r²SCAN+rVV10 gives Im-3m Nb(100) on Fd-3m La2Sn2O7(100) a shortest distance across the interface of 1.99 angstrom.